Relaxed structures from a DFT study of the step Pt(MeCp)Me3 → C9H15Pt* + H* (Pt(MeCp)Me3 dissociates at a C-H bond of the ring's methyl) on Ru(0001), with a quarter layer of O in hcp hollows (2×2)

They can include metastable forms, forms that only their symmetry keeps from distorting, and reference structures, such as a clean host or a free molecule. Many lattices were held, and may come from another functional. Learned potentials proposed many of the starting structures, and made any amorphous part.

A slab (9 C, 16 H, 4 O, 1 Pt and 64 Ru atoms), relaxed in r2SCAN+rVV10 with the first 32 atoms held:
94
Lattice="10.788 0 0 -5.394 9.3427 0 0 0 24" pbc="T T F"
Ru 0 1.557 4.75
Ru 2.697 1.557 4.75
Ru 5.394 1.557 4.75
Ru 8.091 1.557 4.75
Ru -1.348 3.893 4.75
Ru 1.348 3.893 4.75
Ru 4.045 3.893 4.75
Ru 6.743 3.893 4.75
Ru -2.697 6.228 4.75
Ru 0 6.228 4.75
Ru 2.697 6.228 4.75
Ru 5.394 6.228 4.75
Ru -4.045 8.564 4.75
Ru -1.348 8.564 4.75
Ru 1.348 8.564 4.75
Ru 4.045 8.564 4.75
Ru 1.348 0.779 6.876
Ru 4.045 0.779 6.876
Ru 6.743 0.779 6.876
Ru 9.44 0.779 6.876
Ru 0 3.114 6.876
Ru 2.697 3.114 6.876
Ru 5.394 3.114 6.876
Ru 8.091 3.114 6.876
Ru -1.348 5.45 6.876
Ru 1.348 5.45 6.876
Ru 4.045 5.45 6.876
Ru 6.743 5.45 6.876
Ru -2.697 7.786 6.876
Ru 0 7.786 6.876
Ru 2.697 7.786 6.876
Ru 5.394 7.786 6.876
Ru 2.682 1.522 9.035
Ru 8.09 1.526 9.013
Ru 0.006 1.554 8.965
Ru 5.398 1.552 8.983
Ru -1.327 3.912 9.013
Ru 1.334 3.903 9.022
Ru 4.062 3.9 9.031
Ru 6.719 3.909 9.014
Ru -2.687 6.235 8.969
Ru 0.008 6.195 9.015
Ru 2.706 6.224 8.965
Ru 5.399 6.195 9.014
Ru -4.031 8.586 9.016
Ru -1.371 8.581 9.008
Ru 1.377 8.575 9.008
Ru 4.022 8.579 8.999
Ru 8.09 3.115 11.008
Ru -0.003 7.786 11.005
Ru 5.371 7.776 11.028
Ru 3.993 0.726 11.137
Ru 6.848 0.716 11.104
Ru 9.358 0.733 11.101
Ru 2.697 3.111 11.077
Ru -0.019 3.205 11.089
Ru 5.411 3.209 11.094
Ru -1.253 5.395 11.113
Ru 1.271 5.416 11.103
Ru 4.144 5.415 11.108
Ru 6.668 5.401 11.115
Ru -2.668 7.82 11.123
Ru 2.705 7.881 11.097
Ru 1.445 0.765 11.262
H -4.136 8.446 12.134
O 5.472 1.562 12.248
O 2.71 6.248 12.241
O -0.121 1.616 12.289
O -2.665 6.162 12.28
C 2.512 1.277 13.169
H 3.464 0.774 13.391
C 2.561 2.707 13.554
H 1.74 0.725 13.711
H 4.761 3.096 13.822
H 0.401 3.221 13.947
C 3.749 3.458 13.933
C 1.438 3.516 14.015
C 3.363 4.67 14.54
C 1.928 4.707 14.582
H 1.326 5.527 14.947
H 4.028 5.461 14.855
H 1.073 0.888 16.02
Pt 2.636 2.963 15.958
H 4.105 0.824 16.165
H 5.037 2.247 16.717
C 1.263 1.668 16.766
C 4.071 1.738 16.768
H 0.335 2.207 16.969
H 1.622 1.203 17.685
H 3.855 1.475 17.805
C 2.625 3.897 17.783
H 1.816 4.63 17.772
H 3.587 4.394 17.918
H 2.462 3.183 18.59

A slab (9 C, 16 H, 4 O, 1 Pt and 64 Ru atoms), relaxed in rev-vdW-DF2 with the first 32 atoms held:
94
Lattice="10.788 0 0 -5.394 9.3427 0 0 0 24" pbc="T T F"
Ru 0 1.557 4.75
Ru 2.697 1.557 4.75
Ru 5.394 1.557 4.75
Ru 8.091 1.557 4.75
Ru -1.348 3.893 4.75
Ru 1.348 3.893 4.75
Ru 4.045 3.893 4.75
Ru 6.743 3.893 4.75
Ru -2.697 6.228 4.75
Ru 0 6.228 4.75
Ru 2.697 6.228 4.75
Ru 5.394 6.228 4.75
Ru -4.045 8.564 4.75
Ru -1.348 8.564 4.75
Ru 1.348 8.564 4.75
Ru 4.045 8.564 4.75
Ru 1.348 0.779 6.876
Ru 4.045 0.779 6.876
Ru 6.743 0.779 6.876
Ru 9.44 0.779 6.876
Ru 0 3.114 6.876
Ru 2.697 3.114 6.876
Ru 5.394 3.114 6.876
Ru 8.091 3.114 6.876
Ru -1.348 5.45 6.876
Ru 1.348 5.45 6.876
Ru 4.045 5.45 6.876
Ru 6.743 5.45 6.876
Ru -2.697 7.786 6.876
Ru 0 7.786 6.876
Ru 2.697 7.786 6.876
Ru 5.394 7.786 6.876
Ru 2.692 1.526 9.037
Ru 8.092 1.528 9.017
Ru 0.005 1.555 8.977
Ru 5.399 1.553 8.988
Ru -1.328 3.91 9.017
Ru 1.338 3.903 9.028
Ru 4.06 3.897 9.034
Ru 6.724 3.908 9.019
Ru -2.689 6.234 8.977
Ru 0.007 6.201 9.022
Ru 2.705 6.224 8.974
Ru 5.4 6.198 9.019
Ru -4.032 8.584 9.027
Ru -1.363 8.581 9.016
Ru 1.373 8.572 9.013
Ru 4.025 8.576 9.003
Ru 8.092 3.113 11.025
Ru -0.005 7.787 11.025
Ru 5.371 7.772 11.045
Ru 6.843 0.718 11.115
Ru 9.361 0.734 11.113
Ru 2.698 3.11 11.102
Ru -0.019 3.2 11.098
Ru 5.412 3.202 11.103
Ru -1.258 5.396 11.125
Ru 1.275 5.419 11.116
Ru 4.138 5.415 11.117
Ru 6.673 5.403 11.128
Ru -2.673 7.811 11.14
Ru 2.702 7.874 11.111
Ru 3.984 0.731 11.172
Ru 1.432 0.758 11.242
H -4.135 8.421 12.17
O -0.114 1.611 12.312
O 5.49 1.565 12.279
O -2.662 6.155 12.314
O 2.709 6.245 12.273
C 2.638 1.314 13.131
H 3.557 0.769 13.424
C 2.677 2.744 13.538
H 1.807 0.767 13.608
H 0.494 3.228 13.913
H 4.884 3.15 13.864
C 1.535 3.535 14.004
C 3.857 3.496 13.971
C 2.004 4.72 14.612
C 3.445 4.697 14.593
H 4.104 5.49 14.943
H 1.382 5.534 14.982
H 1.184 0.83 16.032
H 4.249 0.833 16.034
Pt 2.714 2.947 15.958
C 1.304 1.661 16.749
C 4.134 1.67 16.745
H 5.09 2.21 16.835
H 0.347 2.195 16.854
H 1.606 1.254 17.725
H 3.843 1.273 17.728
C 2.707 3.849 17.815
H 1.794 4.457 17.889
H 3.601 4.486 17.877
H 2.724 3.102 18.619

A slab (9 C, 16 H, 4 O, 1 Pt and 64 Ru atoms), relaxed in PBEsol with the first 32 atoms held:
94
Lattice="10.788 0 0 -5.394 9.3427 0 0 0 24" pbc="T T F"
Ru 0 1.557 4.75
Ru 2.697 1.557 4.75
Ru 5.394 1.557 4.75
Ru 8.091 1.557 4.75
Ru -1.348 3.893 4.75
Ru 1.348 3.893 4.75
Ru 4.045 3.893 4.75
Ru 6.743 3.893 4.75
Ru -2.697 6.228 4.75
Ru 0 6.228 4.75
Ru 2.697 6.228 4.75
Ru 5.394 6.228 4.75
Ru -4.045 8.564 4.75
Ru -1.348 8.564 4.75
Ru 1.348 8.564 4.75
Ru 4.045 8.564 4.75
Ru 1.348 0.779 6.876
Ru 4.045 0.779 6.876
Ru 6.743 0.779 6.876
Ru 9.44 0.779 6.876
Ru 0 3.114 6.876
Ru 2.697 3.114 6.876
Ru 5.394 3.114 6.876
Ru 8.091 3.114 6.876
Ru -1.348 5.45 6.876
Ru 1.348 5.45 6.876
Ru 4.045 5.45 6.876
Ru 6.743 5.45 6.876
Ru -2.697 7.786 6.876
Ru 0 7.786 6.876
Ru 2.697 7.786 6.876
Ru 5.394 7.786 6.876
Ru 2.699 1.525 9.005
Ru 8.095 1.527 8.991
Ru 0.005 1.554 8.955
Ru 5.399 1.554 8.96
Ru -1.323 3.91 8.991
Ru 1.337 3.904 9.006
Ru 4.062 3.897 9.009
Ru 6.722 3.91 8.993
Ru -2.692 6.234 8.952
Ru 0.008 6.199 8.996
Ru 2.705 6.225 8.95
Ru 5.4 6.197 8.993
Ru -4.027 8.585 9.002
Ru -1.364 8.584 8.991
Ru 1.375 8.572 8.987
Ru 4.021 8.578 8.979
Ru 8.091 3.115 10.975
Ru -0.007 7.791 10.976
Ru 5.368 7.771 10.995
Ru 3.981 0.736 11.139
Ru 6.841 0.72 11.061
Ru 9.353 0.732 11.063
Ru 2.699 3.104 11.061
Ru -0.02 3.208 11.054
Ru 5.416 3.207 11.057
Ru -1.26 5.399 11.07
Ru 1.271 5.418 11.067
Ru 4.136 5.416 11.067
Ru 6.669 5.404 11.076
Ru -2.678 7.814 11.091
Ru 2.701 7.878 11.063
Ru 1.421 0.752 11.171
H -4.12 8.428 12.096
O -0.111 1.611 12.229
O 5.501 1.574 12.208
O -2.664 6.158 12.233
O 2.705 6.244 12.196
C 2.711 1.374 12.987
H 3.591 0.787 13.335
H 1.843 0.828 13.407
C 2.739 2.783 13.455
H 0.549 3.22 13.836
H 4.938 3.207 13.787
C 1.587 3.54 13.942
C 3.905 3.535 13.91
C 2.038 4.719 14.575
C 3.477 4.717 14.556
H 4.127 5.511 14.926
H 1.403 5.514 14.966
H 1.21 0.876 15.884
Pt 2.769 2.958 15.855
H 4.293 0.845 15.977
C 1.4 1.654 16.645
C 4.191 1.714 16.651
H 5.154 2.249 16.703
H 0.459 2.188 16.859
H 1.762 1.171 17.566
H 3.921 1.356 17.657
C 2.757 3.813 17.717
H 1.913 4.521 17.756
H 3.711 4.345 17.858
H 2.637 3.053 18.503
